Calculations on a (110)-oriented film of LaAu2 (t ≈ 8 Å, outermost Au atoms replaced with Pt) with BEEF-vdW yield a work function of 3.7 eV.
Calculations on the (10-11) surface of Pd8AuSn6 (R-3, No. 148) (t_film = 12.4 Å) with HSE06 yield a work function of 4.5 eV.
Calculations on the (110) surface of TiTa2Nb2 (C2/m) (4.3 Å film) with PBEsol yield a work function of 4.2 eV.
Calculations on the (1 1 0) surface of Au4Ag3Al (P4/mmm, No. 123) (t_film = 10.5 Å) with rMS-RPBEl yield a work function of 4.4 eV.
With BEEF-vdW, we obtain for a (11-20)-oriented film of Ni2AgIn2 (slab thickness of about 9 Å) a work function of 4.5 eV.
Calculations on a Cl atom occupying a S lattice site (ClS) (next to 1 Mo and 2 W) in a sheet of ordered W0.5Mo0.5STe (sublattice concentration 1/12) with PBEsol (remark: doubtful) yield a work function of 3.3 eV.
With HSE06, we obtain for the (0 1 0) surface of CoNi2 (C2/c, No. 15) (t_film = 11.0 Å) a work function of 4.0 eV.
With PBEsol, we obtain for the (1 0 0) surface of Au6AgIn3 (P2_1/m, No. 11) (t_film = 8.2 Å) a work function of 4.4 eV.
With r²SCAN, we obtain for the (1 0 0) surface of Nb4Pt (Fmmm, No. 69) (t_film = 6.9 Å) a work function of 3.8 eV.
With WC, we obtain for the (1 1 0) surface of Y5Zn (P4/mmm, No. 123) (t_film = 10.0 Å) a work function of 2.2 eV.
Calculations on the (010) surface of BaPtZn3 (Cmc21) (12.0 Å film) with HSE06 yield a work function of 2.8 eV.
With r2SCAN+D3(BJ), we obtain for an ultrathin sheet of Mo2ReSe6 (Cm, No. 8) (layer number N = 1) a work function of 4.1 eV.
With r²SCAN, we obtain for the (010) surface of Fe2Co2Al7 (C2/m) (3.7 Å film) (remark: doubtful) a work function of 4.3 eV.
Calculations on the (11-20) surface of CoNiCu4 (P3m1, No. 156) (t_film = 3.7 Å) with PBEsol yield a work function of 4.5 eV.
With r2SCAN+SOC, we obtain for the (1 0 0) surface of Ba2RhPdGa (P4/nmm, No. 129) (t_film = 8.9 Å) a work function of 2.6 eV.
Calculations on the (100) surface of Ni4ZnAl (C2/m) (15.3 Å film) with PBEsol yield a work function of 4.6 eV.
Calculations on an I atom occupying a Se lattice site (ISe) (site 2 of 3) in a sheet of ordered MoSe1.5Te0.5 (sublattice concentration 1/18) with r²SCAN (remark: doubtful) yield a work function of 4.3 eV.
With optB88-vdW, we obtain for the (10-10) surface of Hf3IrAl3Si2 (P-62m, No. 189) (t_film = 11.3 Å) a work function of 3.9 eV.
Calculations on the (1 0 0) surface of V3Ru5 (Pbam, No. 55) (t_film = 10.4 Å) with PBEsol yield a work function of 4.3 eV.
Calculations on the (11-20) surface of CoNiCuAl2 (P3m1, No. 156) (t_film = 5.9 Å) with PBEsol yield a work function of 4.7 eV.
With vdW-DF, we obtain for the (1 0 0) surface of In8Sn3 (C2/m, No. 12) (t_film = 10.2 Å) a work function of 3.7 eV.
With MVS, we obtain for a sheet of OsTlOCl4 a work function of 6.9 eV.
Calculations on the (11-20) surface of ordered Hf0.5Ti0.5N (R-3m, No. 166) (t_film = 6.2 Å) with optB88-vdW yield a work function of 3.5 eV.
Calculations on the (1 1 0) surface of HfRhCuZn (F-43m, No. 216) (t_film = 8.7 Å) with r²SCAN yield a work function of 4.4 eV.